Q: What does r²SCAN+rVV10 with independent particles and G0W0's gap give for BaHfSe₃ (space group Pnma) (gap: G0W0, wavelength: 589, thickness: 500)?
A: The spread of the onset of absorption between polarisations is 0.69 eV, the absorption coefficient at 589 nm is 1.30 per μm, the limiting solar efficiency of a film 500 nm thick is 18.6 % and the electronic permittivity by independent particles is 7.17.

Task: estimate the r²SCAN with independent particles and HSE06's gap result for K₅Th₂F₁₃ (space group Amm2) (gap: HSE06, wavelength: 589, thickness: 500).
Answer: spread of the onset of absorption between polarisations 0.49 eV, absorption coefficient at 589 nm 0.00 per μm, limiting solar efficiency of a film 500 nm thick 0.0 %, electronic permittivity by independent particles 2.19 and Abbe number 96.0

Task: estimate the r²SCAN with independent particles and G0W0's gap result for YTh2SiN5 (space group Pna21) (gap: G0W0, wavelength: 589, thickness: 500).
Answer: spread of the onset of absorption between polarisations 0.19 eV, absorption coefficient at 589 nm 0.00 per μm, limiting solar efficiency of a film 500 nm thick 2.9 %, electronic permittivity by independent particles 6.99 and Abbe number 15.5

Task: estimate the r²SCAN+rVV10 with independent particles and G0W0's gap result for orthorhombic SrSnO₃ (space group Pnma) (gap: G0W0, wavelength: 589, thickness: 500).
Answer: spread of the onset of absorption between polarisations 0.08 eV, absorption coefficient at 589 nm 0.00 per μm, electronic permittivity by independent particles 3.57 and Abbe number 42.3

Q: What does r²SCAN with independent particles and HSE06's gap give for CsTaCl6 (space group C2/c) (gap: HSE06, wavelength: 589, thickness: 500)?
A: The spread of the onset of absorption between polarisations is 0.04 eV, the absorption coefficient at 589 nm is 0.00 per μm, the limiting solar efficiency of a film 500 nm thick is 0.0 %, the electronic permittivity by independent particles is 3.68 and the Abbe number is 16.6.

Task: estimate the r²SCAN with independent particles and HSE06's gap result for LiB₃O₅ (space group Pna2₁) (gap: HSE06, wavelength: 589, thickness: 500).
Answer: spread of the onset of absorption between polarisations 0.23 eV, absorption coefficient at 589 nm 0.00 per μm, limiting solar efficiency of a film 500 nm thick 0.0 %, electronic permittivity by independent particles 2.73 and Abbe number 114.4

Q: What does r²SCAN+rVV10 with independent particles and HSE06's gap give for Nowotny–Juza LiZnN (gap: HSE06, wavelength: 589, thickness: 500)?
A: The spread of the onset of absorption between polarisations is 0.00 eV, the absorption coefficient at 589 nm is 4.29 per μm, the limiting solar efficiency of a film 500 nm thick is 23.3 % and the electronic permittivity by independent particles is 5.60.

Q: What does r²SCAN+rVV10 with independent particles and HSE06's gap give for Ta₃SI₇ (space group P3m1) (gap: HSE06, wavelength: 808, thickness: 500)?
A: The spread of the onset of absorption between polarisations is 0.06 eV, the absorption coefficient at 808 nm is 5.70 per μm, the limiting solar efficiency of a film 500 nm thick is 31.0 % and the electronic permittivity by independent particles is 8.13.